Formula, Space group, Method, Result
FeC₆N₂H₄Br₂, "Pmc2₁, #26", r2SCAN+rVV10, mean Bader basin volume (Fe) 10.5 Å³; mean Bader basin volume (C) 10.7 Å³; mean Bader basin volume (N) 16.1 Å³; mean Bader basin volume (H) 6.0 Å³; mean Bader basin volume (Br) 36.0 Å³
LaIrAuGe2, P4/nmm, r2SCAN meta-GGA, mean Bader basin volume (La) 21.2 Å³; mean Bader basin volume (Ir) 23.1 Å³; mean Bader basin volume (Au) 22.6 Å³; mean Bader basin volume (Ge) 16.3 Å³
CoBr₂·2H₂O, "C2/m, #12", r2SCAN+U+rVV10, mean Bader basin volume (Co) 10.6 Å³; mean Bader basin volume (O) 17.2 Å³; mean Bader basin volume (H) 2.2 Å³; mean Bader basin volume (Br) 33.9 Å³
Ba1 F6 Zn2, "C2/m, #12", r2SCAN meta-GGA, mean Bader basin volume (Ba) 25.5 Å³; mean Bader basin volume (Zn) 8.9 Å³; mean Bader basin volume (F) 15.8 Å³
V-phase Nb₄Ni₄Si₇, -, r2SCAN meta-GGA, mean Bader basin volume (Nb) 14.0 Å³; mean Bader basin volume (Ni) 11.6 Å³; mean Bader basin volume (Si) 13.4 Å³
SrSO4, P6422, r2SCAN meta-GGA, mean Bader basin volume (Sr) 17.1 Å³; mean Bader basin volume (S) 3.5 Å³; mean Bader basin volume (O) 16.7 Å³
N1 Ni2 Ti4, "Fd3̄m, #227", r2SCAN meta-GGA, mean Bader basin volume (Ti) 10.3 Å³; mean Bader basin volume (Ni) 18.3 Å³; mean Bader basin volume (N) 11.2 Å³
Fe1 Se2 Y6, "P6̄2m, #189", r2SCAN meta-GGA, mean Bader basin volume (Y) 20.9 Å³; mean Bader basin volume (Fe) 34.8 Å³; mean Bader basin volume (Se) 32.5 Å³
Na3AcSc2Te6, C2/m, r2SCAN+rVV10, mean Bader basin volume (Na) 10.2 Å³; mean Bader basin volume (Sc) 12.2 Å³; mean Bader basin volume (Ac) 26.5 Å³; mean Bader basin volume (Te) 48.7 Å³
In1 Mg1 Sc1 Te3, "Cmcm, #63", r2SCAN+rVV10, mean Bader basin volume (Mg) 6.7 Å³; mean Bader basin volume (Sc) 12.3 Å³; mean Bader basin volume (In) 29.5 Å³; mean Bader basin volume (Te) 44.0 Å³
Ag2 Cl6 Rb1 Y1, "R3, #146", r2SCAN+rVV10, mean Bader basin volume (Rb) 27.7 Å³; mean Bader basin volume (Ag) 19.9 Å³; mean Bader basin volume (Y) 14.2 Å³; mean Bader basin volume (Cl) 31.2 Å³
ordered Sn₀.₅Ge₀.₅S, "Pmm2, #25", r2SCAN meta-GGA, mean Bader basin volume (Sn) 21.7 Å³; mean Bader basin volume (Ge) 19.4 Å³; mean Bader basin volume (S) 25.9 Å³
ordered In₀.₈Ga₀.₂I, "I4/m, #87", r2SCAN+rVV10, mean Bader basin volume (In) 31.9 Å³; mean Bader basin volume (Ga) 25.4 Å³; mean Bader basin volume (I) 48.2 Å³
Ag3 Au2 Cu4, "C2/m, #12", r2SCAN meta-GGA, mean Bader basin volume (Cu) 11.9 Å³; mean Bader basin volume (Ag) 15.8 Å³; mean Bader basin volume (Au) 19.1 Å³
Fe1 Ga3 Sc2, "P6₃/mmc, #194", r2SCAN meta-GGA, mean Bader basin volume (Sc) 12.1 Å³; mean Bader basin volume (Fe) 16.7 Å³; mean Bader basin volume (Ga) 19.4 Å³
Ce1 Na2 O6 Sr3, "C2/m, #12", r2SCAN meta-GGA, mean Bader basin volume (Na) 8.8 Å³; mean Bader basin volume (Sr) 16.7 Å³; mean Bader basin volume (Ce) 16.3 Å³; mean Bader basin volume (O) 17.3 Å³